Q: What does RPBE give for Zr-doped Σ19 (116)[1-10] symmetric tilt grain boundary in bcc Mo (one solute atom per 0.61 nm²) (remark: only its sign in r2SCAN was checked against measurements)?
A: The Rice-Wang embrittlement energy per solute atom, signed negative for embrittlers and positive for cohesion enhancers, solute at its lowest-energy site on either fracture surface is 0.24 eV.